formula & symmetry & theory & K$_0$ [GPa] \\
\hline
lithium barium cadmium phosphide Li$_2$Ba$_4$Cd$_3$P$_6$ & Cmcm & r²SCAN+rVV10 & 51 \\
zinc nickel aluminum oxide ZnNiAlO$_4$ & C2/c & r²SCAN+U & 199 \\
Ba4SrAl5Ge & P-6m2 & DFT-r2SCAN & 34 \\
Ca2CoSi2O7 & P-421m & r²SCAN+U & 97 \\
intermetallic Y$_2$AgIn & P4/mmm & DFT-r2SCAN & 67 \\
Nb$_4$BBi$_2$ & I4/m & DFT-r2SCAN & 111 \\
KHgSbS$_3$ & C2/c & r²SCAN+rVV10 & 22 \\
SrRu$_2$SiP & I4mm & DFT-r2SCAN & 85 \\
tantalum niobium gallium carbide TaNbGaC & P6$_3$mc & DFT-r2SCAN & 199 \\
silver selenate & Fddd & DFT-r2SCAN & 63 \\
Y2RuZn & P4/mmm & DFT-r2SCAN & 83 \\
magnesium indium iridium oxide MgIn$_2$IrO$_6$ & R3 & DFT-r2SCAN & 166 \\
ordered ZnTe$_{0.5}$Se$_{0.5}$ & P3m1 & r²SCAN+rVV10 & 58 \\
intermetallic Fe$_2$MoAl & Fm$\bar{3}$m & DFT-r2SCAN & 158 \\
Cs2NaErCl6 & Fm-3m & r²SCAN+rVV10 & 25 \\
Hf$_3$NiIr$_2$Ga$_2$Al & Amm2 & DFT-r2SCAN & 180 \\